First-principles data

PBEsol gives Ti<sub>2</sub>N<sub>2</sub>O (Cmc2<sub>1</sub>, orthorhombic) (+0.5% uniaxial deformation along [100]) (remark: doubtful) a hole mass (harmonic mean over directions) of 1.980 m_e.